First-principles data

Task: estimate the DFT-PBEsol result for rock-salt SrO with 2 Mg for Sr in 16 formula units (one quasi-random cell, stress-free, space group Cm, pseudocubic axes a ≤ b ≤ c) (remark: the same calculation in r2SCAN+rVV10 missed its lab check; the cell is polar, so this may be a frozen ferroelectric's response).
Answer: soft TO mode frequency for E ∥ a 42 1/cm, soft-mode wavenumber along b 213 1/cm, soft-mode frequency along the c axis 213 1/cm, relative contribution of the soft mode to the lattice dielectric constant along a 0.77, b-axis soft-mode contribution normalized to the b-axis ionic dielectric constant 0.12 and soft-mode fraction of the ionic dielectric tensor component ε<sub>ion</sub>,cc 0.12